Relaxed structures from a DFT study of the gas-phase reaction Ru(chd)(CO)2 + Si(NH2)4 → RuH(NHSi(NH2)3)(chd)(CO)2; second reactant: a molecular model of an amino group, surface modeled: silicon nitride, chd: 1,3-cyclohexadiene

They can include metastable forms and fragments. Learned potentials proposed many of the starting structures.

A free molecule (8 C, 16 H, 4 N, 2 O, 1 Ru and 1 Si atoms, singlet), relaxed in ωB97X-D3(BJ):
32
pbc="F F F"
Ru -0.309 0.241 0.782
C 2.064 0.735 -1.176
H 2.696 -0.108 -1.476
C 1.708 0.858 0.259
H 2.368 0.336 0.96
C 1.005 1.997 0.694
H 1.162 2.328 1.725
C 0.768 3.153 -0.259
H -0.153 3.694 0.007
H 1.601 3.859 -0.081
C 0.753 2.782 -1.75
H -0.273 2.541 -2.076
H 1.036 3.662 -2.35
C 1.653 1.622 -2.093
H 1.933 1.488 -3.144
C -1.091 0.411 -0.96
O -1.707 0.461 -1.92
C -0.002 0.192 2.702
O 0.057 0.19 3.838
H -1.244 1.477 1.14
N -1.903 -1.083 1.234
H -2.86 -0.798 1.338
Si -1.305 -2.479 0.554
N -1.875 -2.891 -1.007
H -2.37 -2.236 -1.587
H -1.674 -3.761 -1.471
N -1.26 -3.977 1.405
H -2.004 -4.637 1.231
H -1.023 -3.974 2.387
N 0.391 -1.865 0.432
H 0.817 -2.025 -0.473
H 1.039 -2.193 1.136
